{"compound": "HfO₂:Fe (Pca2₁, 18.8% cation-site substitution, 4.69% of O sites vacant for charge balance)", "system": "zero stress, one Hf₂₆Fe₆O₆₁ special quasirandom structure (SQS)", "method": "DFT-PBEsol", "remark": "not checked against measurements", "computed energy gap (counting any defect levels) [eV]": 0.55}
{"compound": "SnS-type GeS monolayer", "system": "under -2% uniaxial strain along the armchair direction, zigzag lattice constant fixed, relaxed from a polar initial structure", "method": "PBEsol with spin-orbit coupling", "remark": "not checked against measurements", "computed energy gap [eV]": 1.13}
{"compound": "t-phase ZrO₂ (P42/nmc) with 6.25% Cr (cation-site basis) and 1.56% compensating O vacancies (O-site basis)", "system": "zero stress, one Zr₃₀Cr₂O₆₃ special quasirandom structure (SQS)", "method": "DFT-PBEsol", "remark": "not checked against measurements", "computed energy gap (counting any defect levels) [eV]": 0.89}
{"compound": "P21/c HfO₂ with 12.5% of the cations replaced by La and 12.5% by Nb", "system": "zero stress, one Hf₂₄La₄Nb₄O₆₄ special quasirandom structure (SQS)", "method": "DFT-HSE06", "remark": "not checked against measurements", "computed energy gap (counting any defect levels) [eV]": 4.45}
{"compound": "cadmium zirconate", "space_group": "R3c, #161", "method": "DD-PBE0 on r2SCAN+rVV10 geometries", "computed energy gap [eV]": 4.42}
{"compound": "monoclinic (P21/c) HfO2 with La on 12.5% of the cation sites and compensating vacancies on 3.12% of the O sites, with the dopants clustered on neighbouring sites", "system": "unstrained Hf₂₈La₄O₆₂ supercell", "method": "DFT-HSE06", "remark": "not checked against measurements; the monoclinic phase is strongly distorted", "computed energy gap (counting any defect levels) [eV]": 5.46}
{"compound": "t-phase Hf₀.₅Zr₀.₅O₂ (P42/nmc) with 6.25% Y (cation-site basis) and 1.56% compensating O vacancies (O-site basis)", "system": "on a (001) polar-phase template at -2% epitaxial strain, in its own energetically favored orientation, one Hf₁₅Zr₁₅Y₂O₆₃ quasirandom configuration", "method": "HSE06 on r2SCAN+rVV10 geometries", "remark": "not checked against measurements", "computed energy gap (counting any defect levels) [eV]": 5.70}
{"compound": "polar orthorhombic (Pca21) ZrO₂ with Sc on 6.25% of the cation sites and Ta on 6.25% of the cation sites", "system": "zero stress, one Zr₂₈Sc₂Ta₂O₆₄ special quasirandom structure (SQS)", "method": "DFT (LDA)", "remark": "not checked against measurements", "computed energy gap (counting any defect levels) [eV]": 3.64}